First-principles data

Formula & Symmetry & System & Functional & Calculated smallest direct gap [eV] \\
\hline
Zn2As2O7 & C2/m, no. 12 & at the lattice parameters of Mn2As2O7 & evGW0@r2SCAN & 4.862 \\